Task: estimate the r2SCAN result for substitutional W on Si sites at the WSi2(110)/TiN(111) interface (tetragonal WSi2, N-terminated TiN) (substituting for Si 0.2 Å from the interface plane, towards the TiN, one antisite atom per 0.71 nm², matched at 4:9 surface cells, rotated by 0.2°, TiN strained by 1.2% and 0.4%) (remark: not checked against measurements; an idealized interface, with no sites tried inside the TiN).
Answer: impurity segregation energy with respect to a substitutional lattice site in bulk WSi2 (negative if bound) -3.06 eV

Q: What does ωB97M-V without VV10//ωB97X-D3(BJ) give for gaseous AsCl2(NEtMe) (name: dichloro(ethylmethylamino)arsine)?
A: The net dipole moment is 3.25 D.